{"formula": "single Zr adatom on a free-standing h-BN monolayer containing a divacancy", "xc": "rev-vdW-DF2 on r2SCAN+rVV10 geometries", "remark": "not checked against measurements; an electronic state is unsure; leaving the opening costs more", "through-sheet diffusion barrier from where the atom lands [eV]": 1.48}